Simulation summary

## SiFI3* → SiFI2* + I* step on ZrSi2(021) with Si termination and axes c < a < b
r²SCAN+rVV10//rev-vdW-DF2 results
remark: not checked against measurements
reaction energy E_rxn, non-interacting separate adsorbates: -1.98 eV

## α-AlF3, (11-20) surface, ligand transfer F* + SiHCl(CH3)2 → Cl* + SiHF(CH3)2, which hands Cl to a top Al atom (originally bonded to 5 F), 1.39 nm² cell
r²SCAN+rVV10 results
remark: not checked against measurements; the ligand ends on another atom
energy change of reaction, separated reactants to products after desorption: -0.12 eV
product desorption energy: 0.61 eV

## dissociation of adsorbed CH3OH into adsorbed CH3O and H on Rh(211) at an EtCp precoverage of 1.7 nm⁻², 1.78 nm² cell
rev-vdW-DF2 results
remark: not checked against measurements
reaction energy E_rxn, non-interacting separate adsorbates: -0.51 eV

## CH3C* dissociation to CH2C* + H* on the CoSi2(110) surface exposing both Co and Si
RPBE//rev-vdW-DF2 results
remark: not checked against measurements
reaction energy E_rxn, non-interacting separate adsorbates: 0.72 eV

## vitreous MgSiO3, reaction Mg-O + HCl → Mg-Cl + H-O of one molecule with one Mg-O bond, at one 3.71 Å bond picked for a low transition state, with the attacked Mg bonded to 5 O, and the leaving O to 2 Si and 1 Mg at angles of 66°, 116° and 143° to the bond
PBE0-D3(BJ) on r²SCAN+rVV10 geometries results
remark: the same calculation in r2SCAN+rVV10 missed its lab check on reaction energies; a learned potential made the glass; other bonds change too; the search is unsure in glasses with a metal; the molecule falls apart with no barrier; the attacked bond doesn't fully break; counted from a lower form of the glass
Δ_rE relative to the infinitely separated molecule and glass, negative if exoergic: -0.86 eV

## Ru(10-10) with 1.1 F per nm² on its terrace, etch step *RuO3 + *F → RuO3F(g) (the Ru is an adatom, and takes F from the terrace), 0.92 nm² cell
rev-vdW-DF2//r²SCAN+rVV10 results
remark: not checked against measurements; its electronic state is in doubt; r2SCAN+rVV10's magnetism here may be an artefact; the initial surface has a lower form; the open-shell product is less sure
ΔE to the separated products: 7.12 eV

## Ti(CH2)(CH3)* → Ti(CH3)* + CH2* on the Si/Ti-terminated C54-TiSi2(131) surface, indexed with a < b < c
RPBE//rev-vdW-DF2 results
remark: this method puts whole depositions too far uphill
reaction energy E_rxn, non-interacting separate adsorbates: 0.41 eV

## the reaction HCOOH* → HCO* + OH* on Mo(110) precovered with 5.3 I per nm², 1.12 nm² cell
optB88-vdW//rev-vdW-DF2 results
remark: not checked against measurements; the layer rearranges into a higher form than its reference, and a lower one may exist
reaction energy E_rxn, non-interacting separate adsorbates: -1.23 eV